Crystal & System & Method & Remark & Quadrupole coupling C_Q of ¹⁷O [MHz] \\
\hline
amorphous InGaZnO4 (cooled at 3 K/ps) & O atom (bonded to 2 In and 1 Ga at 1.83 to 2.24 Å), defect-free, quenched sample 1 & HSE06 on r2SCAN geometries & such values missed their lab check; a learned potential made the glass & 5.27 \\